[r²SCAN] LiBS2O8 [P-4]: ρ_calc = 2.48 g cm⁻³, E_compound − E_competing phases = 23 meV/atom, cohesive energy Ec = 4.78 eV atom⁻¹